Computed values

[hybrid DFT (HSE06)] Sr2IO5 (space group C2): largest sphere-integrated O moment magnitude = 0.17 μB
[DFT (r2SCAN)] Ca3MnAl3Si2 (space group P-62m): free-carrier plasma energy without interband screening = 2.60 eV, minimum unscreened ħω_p over polarizations = 2.37 eV, lowest plasmon energy ħω_pl = 13.74 eV, α_s (opaque sample) = 49 %, light transmittance τ_v of a 10 nm layer = 21 %, hyperbolic window width = 0.00 eV